Computed values

With r2SCAN ΔSCF on r2SCAN+rVV10 geometries, we obtain for a C atom (in CH3O; bonded to 3 H and O) of the adsorbed product of the step MeOH → OMe* + H* (MeOH dissociates at a bond to H) on TiO2(110) (rutile, clean surface) (0.87 nm⁻² coverage) (remark: the product may have lower forms) a C 1s binding energy (referenced to the vacuum level of the adsorbate-free surface, calibrated to one measured line) of 291.93 eV.

Calculations on Bi_5 adsorbed on pristine β-Mo2N(001) (most stable horizontal arrangement) with PBEsol yield a shortest Bi-Bi bond length in the cluster of 3.16 angstrom, a d_min(N_surf) of 2.68 angstrom, a Bader charge transfer from the cluster to the support (positive when the cluster loses electrons) of -0.53 e, a ms of the cluster (Hirshfeld, net) of 0.0 Bohr magnetons and a cluster–support adhesion energy, E_adh (gas-phase cluster fixed in the adsorbed geometry as reference, positive for binding) of 15.33 eV.

With transition-state theory on r2SCAN+rVV10, we obtain for a single Nb adatom at a close-packed step of Ir(100) (remark: this method missed its lab check on barriers; the prefactor is assumed, and may be tenfold off) a rate constant k(25 °C) per path for descent of the step by the exchange mechanism of 1.1e-09 s⁻¹, a rate constant k(100 °C) per path for descent of the step by the exchange mechanism of 2.2e-05 s⁻¹, a rate constant k(250 °C) per path for descent of the step by the exchange mechanism of 1.7 s⁻¹ and a rate constant k(400 °C) per path for descent of the step by the exchange mechanism of 910 s⁻¹.

Calculations on the (C_O–V_O) defect complex in beta-gallium sesquioxide (C2/m, No. 12) (charge -1, spin 1/2, on the O site with 3 Ga at a mean 1.91 Å and the O site with 4 Ga at a mean 2.01 Å, about Cs symmetry, nucleus: O with 3 Ga at 1.89 to 1.93 Å, 7.4 Å from the atom with the most spin) with HSE06 (remark: this charge is never the stable one) yield a principal component of A(¹⁷O) with the smallest absolute value of -2.89 MHz, an intermediate-magnitude principal value of the ¹⁷O hyperfine tensor of -2.92 MHz, a largest-magnitude principal value of the ¹⁷O hyperfine tensor of -4.74 MHz and a core contribution to the ¹⁷O Fermi contact term of 0.47 MHz.

Calculations on an O atom (bonded to 2 Si at 1.65 to 1.72 Å and 1 Hf at 2.40 Å; 3.5 Å from the defect's centre; 1.5 Å into the amorphous SiO2 from the interface) at interstitial H (charge +1; 0.9 Å into the amorphous SiO2 from the interface) in a stack of a-HfO2 on a-SiO2 with PBEsol ΔSCF on HSE06 geometries (remark: atoms' shifts narrowly missed their lab check; one small model of the interface; includes this model's interface dipole) yield a ΔEB(O 1s) referenced to the average line position inside the a-HfO2 layer without the defect of 2.64 eV, an initial-state term of the O 1s XPS chemical shift, measured from the mean peak position within the amorphous HfO2 layer of the model without the defect of 1.59 eV and an O 1s binding energy shift arising from final-state effects, relative to the average line inside the amorphous HfO2 in the absence of the defect of 1.05 eV.

Calculations on the reaction O-H* + ZrCp(NMe2)3 → O-Zr(C5H5)(NMe2)2* + HNMe2 (first ligand exchange) on hydroxylated monoclinic HfO2(-111), with 2.3 terminal OH, 2.3 bridging OH and 2.3 H2O per nm² (1.31 nm² cell) with ωB97M-V//r2SCAN+rVV10 (remark: not checked against measurements; includes a rearrangement after desorption) yield an E_des (product) of -0.37 eV.

Calculations on antipolar orthorhombic (Pbca) HfO2 with Al on 6.25% of the cation sites and V on 6.25% of the cation sites (stress-free, one quasi-random Hf28Al2V2O64 cell) with LDA (remark: not checked against measurements) yield a computed band gap (counting any defect levels) of 1.67 eV.

Calculations on diffusion of subsurface O toward the Al/Ni-terminated NiAl(110) surface (5.7 at./nm² of adsorbed O (4 per simulation cell), weakest-bound atom migrating from the deeper (2.15–4.3 Å) to the shallower (≤ 2.15 Å) subsurface region, most stable site in each, others as surface spectators) with rev-vdW-DF2 (remark: not checked against measurements; not the effective barrier, as the route passes a lower minimum that would trap the atom) yield a transition-state energy relative to the initial state, excluding zero-point energy of 0.25 eV.

Calculations on a Ga atom (bonded to 4 O; 3.66 Å from the defect) at an O vacancy (charge 0; the missing O was bonded to 2 Ga and 1 Zn; nearest metals Ga at 1.2 Å, Ga at 1.5 Å, Zn at 2.7 Å, Ga at 3.5 Å and Zn at 3.6 Å) in amorphous GaZnO_x (Ga/Zn = 2/1) with r²SCAN (remark: not checked against measurements; a learned potential made the glass; includes a lasting rearrangement of the glass; with the core hole its sign may differ) yield an initial-state Ga 1s core-level shift (CLS) from the mean Ga binding energy in the defect-free film of 0.41 eV and an initial-state chemical shift of the Ga 1s XPS binding energy from the same atom's defect-free value of 0.26 eV.

Calculations on an ordered monolayer of the sulfonic acid C18H38O3S (R-SO3H → RSO3* + ½ H2, R = octadecyl) on pristine RuAl(110) with rev-vdW-DF2 (remark: not checked against measurements; r2SCAN+rVV10's magnetism here may be an artefact; a small difference, which magnifies errors) yield a ΔE_rxn per additional molecule for a coverage change from 3.19 to 3.99 nm⁻² (exothermic if negative) of -3.1 eV.

With RPBE + transition-state theory with a kT/h prefactor, we obtain for near-interface oxygen vacancy in a-Y2O3/a-SiO2 (0.7 Å into the amorphous Y2O3 from interface 1, total charge 0, reaction: the O vacancy + H2 → 2 H on its cations) (remark: one path at one site in one model; the H2 is bound to the site; not checked against measurements) a log10 of the reverse-reaction rate per second with zero-point vibrational energy correction, 125 °C of -2.1 and a log10 of the reverse-reaction rate per second with zero-point vibrational energy correction, 400 °C of 4.3.

With optB88-vdW on rev-vdW-DF2 geometries, we obtain for an ordered monolayer of the alcohol C4H10O (R-OH → RO* + ½ H2, R = butyl) on clean Rh(111) single-crystal surface (grafting density 4.02 molecules/nm², 1 per simulation cell) (remark: not checked against measurements; noisy by about 0.05 eV) a work function of the bare surface of 5.46 eV.

Calculations on a C atom (in C2H6GaO3; bonded to 3 H and O) of the adsorbed product of the step O-GaMe2* + O3 → O-GaMe(OOOMe)* (earlier: GaMe3 binds at O-H and loses Me as CH4) on silanol-terminated SiO2 (α-cristobalite, (101) face) with 4.9 single ≡Si–OH sites per nm² (0.61 nm⁻² coverage) with r2SCAN ΔSCF on r2SCAN+rVV10 geometries (remark: its lab check passed, but had no case like this; the product may have lower forms) yield a C 1s binding energy (referenced to the vacuum level of the adsorbate-free surface, calibrated to one measured line) of 291.53 eV.

Calculations on the reaction Hf(N(CH3)2)(NH2)(Cp)* → Hf(HN(CH3)2)Cp(NH)* on Hf/N-terminated HfN(100) with harmonic transition-state theory on RPBE//rev-vdW-DF2 yield a lg(k_fwd/s⁻¹) at 200 °C of -4.6, a lg(k_fwd/s⁻¹) at 300 °C of -1.5, a lg(k_fwd/s⁻¹) at 400 °C of 0.8 and a common logarithm of the rate constant of the back reaction in s⁻¹ at 300 °C of 7.6.

Calculations on the reaction MoI4(g) + 6 Si2Cl6(g) → MoSi2(s) + 6 SiCl4(g) + 4 SiCl3I(g) with optB88-vdW//rev-vdW-DF2 (remark: this method missed its lab check, putting depositions too far uphill) yield a ΔE_elec of reaction of -2.54 eV, a free energy of reaction, ΔGr, at 200 °C and a partial pressure of 1 bar for each gas of -4.19 eV, a free energy of reaction, ΔGr, at 300 °C and a partial pressure of 1 bar for each gas of -4.49 eV and a free energy of reaction, ΔGr, at 400 °C and a partial pressure of 1 bar for each gas of -4.77 eV.

With r2SCAN+rVV10, we obtain for one Mn atom on free-standing monolayer 1H-MoSe2 with two neighbouring empty Se columns (remark: not checked against measurements; the path didn't fully converge; assumes that the spin changes freely; leaving the opening costs more) an out-of-plane migration barrier through the layer, starting at the deepest site of 0.65 eV.